Computed values

MoO2Cl2 adsorbed on Si-terminated Mo3Si(110) precovered with 16.3 O per nm², 1.35 nm² cell by rev-vdW-DF2 (remark: the surface itself rearranges; the layer rearranges into a higher form than its reference, and a lower one may exist; an adsorbed state may be short-lived; it may split as it lands; the layer has a lower arrangement that the search missed; the search may have missed a lower arrangement of the layer; may include a further rebuilding of the surface) => shortest O–Si bond length between adsorbate and surface 1.63 Å, d_Mo–Cl of the adsorbed species 2.23 Å, d_max(Mo-O) within the adsorbate 1.89 Å